HISS gives the (11-20) surface of Mg2Cd3STe4 (space group R3m) (4.5 Å film) a calculated band gap of 3.48 eV. DFT-PBEsol gives Ti2MoCu (space group Fm-3m) a calculated band gap of 0.00 eV. DFT-HSE06 gives the (010) surface of CaAl₂O₄ (space group P2₁/m, No. 11) (t_film = 9.4 Å) a calculated band gap of 5.34 eV. DFT-r2SCAN gives the (101) surface of V₄MoPt₅ (space group P4/mmm, No. 123) (t_film = 10.6 Å) (remark: doubtful: the cell isn't fully relaxed) a calculated band gap of 0.00 eV. DFT-HSE06 gives Ge5Se3S3 (space group Cm) a calculated band gap of 0.00 eV. Measurements on bulk As2S2Se (amorphous) find an optical gap of 1.79 eV (298 K, glass; edge at 15% transmission, 0.178 cm thick (absorption about 8 cm-1), optical transmission). HSE06+D3 predicts that a sheet of As2S2Se (space group P21/c) (2 layers) has a calculated band gap of 2.61 eV. DFT-HSE06 predicts that the (100) surface of LaIrSbO (space group P4/nmm, No. 129) (t_film = 12.6 Å) has a calculated band gap of 0.00 eV. DFT-r2SCAN predicts that the (100) surface of Hg4ZnSe2Te3 (space group Imm2) (4.4 Å film) has a calculated band gap of 1.22 eV. HISS predicts that Gd2AgZn (space group P4/mmm) has a calculated band gap of 0.00 eV. HSE12+SOC gives the (010) surface of CsPdBr₃ (space group C2/m, No. 12) (t_film = 10.7 Å) a calculated band gap of 3.31 eV. DFT-HSE06 predicts that the (100) surface of GdCuOSe (space group P4/nmm) (5.8 Å film) has a calculated band gap of 1.28 eV. r2SCANh predicts that Li₂BaP₂ (space group Fmmm, No. 69) (remark: doubtful) has a calculated band gap of 0.96 eV. WC predicts that the (100) surface of MgIn₂Ga₂ (space group P4/mbm, No. 127) (t_film = 10.8 Å) has a calculated band gap of 0.00 eV. DFT-HSE06 predicts that the (0001) surface of Rh₂Pd (space group P3̄m1, No. 164) (t_film = 6.6 Å) has a calculated band gap of 0.00 eV. AM05 gives the (101) surface of LaAuO (space group P4/nmm, No. 129) (t_film = 10.6 Å) a calculated band gap of 0.68 eV. DFT-HSE06 gives ordered K₀.₅Rb₀.₅Cl₂F (space group P4/mmm, No. 123) a calculated band gap of 4.21 eV. DFT-HSE06 gives CdPb₃SSeTe₂ (space group Fmmm, No. 69) a calculated band gap of 0.74 eV. HISS gives a freestanding sheet of GaSF (space group R3m, No. 160) (4 monolayers) a calculated band gap of 0.00 eV. rSCAN predicts that antiperovskite Ti₃TlC has a calculated band gap of 0.00 eV. GW (G₀W₀@PBEsol) gives Ag₂GeS₂Se (space group Cmc2₁, No. 36) a calculated band gap of 1.19 eV. HISS predicts that a slab model of the (100) surface of FeCo₄Ge (thickness: approx. 15 Å, indexing: ordered cell, substitution: Ir for outermost Co) has a calculated band gap of 0.00 eV. DFT-HSE06 gives IrPt (space group P4/nmm) a calculated band gap of 0.00 eV. r2SCAN+SOC gives the (001) surface of VIr₂Al₈ (space group Immm, No. 71) (t_film = 5.5 Å) a calculated band gap of 0.00 eV. HSE03 predicts that the (110) surface of Y₄Au₅In (space group P4/mmm, No. 123) (t_film = 10.0 Å) has a calculated band gap of 0.00 eV. DFT-HSE06 gives VIrRhCo (space group P2/m) a calculated band gap of 0.00 eV. DFT (LDA) gives the (001) surface of HfSnO₄ (space group P2/c, No. 13) (t_film = 10.5 Å) a calculated band gap of 2.37 eV. DFT-r2SCAN gives CrW5Os2S8 (space group P1) a calculated band gap of 0.00 eV. BLYP predicts that ordered CdSe₀.₂₅Te₀.₇₅ (space group Amm2, No. 38) has a calculated band gap of 0.30 eV. DFT-HSE06 predicts that the (010) surface of CdZn3S3Te (space group Cm) (9.9 Å film) has a calculated band gap of 2.67 eV. HISS+SOC predicts that a slab model of the (110) surface of Sc₃AuAl₂ (ca. 10 Å thick) has a calculated band gap of 0.00 eV. DFT-HSE06 predicts that Ti₃Ru₄Al (space group Fmmm, No. 69) has a calculated band gap of 0.00 eV. N12 predicts that the (101) surface of FeRh3Al2 (space group P4/mmm) (5.6 Å film) has a calculated band gap of 0.00 eV.